Calculated properties

NaAg2PoF [P4/mmm]
functional: LAK
remark: doubtful: it includes the strain energy of another functional's geometry
E_mix (ref. Na3PoF and Ag3PoF, both Pm-3m): -37.97 meV per atom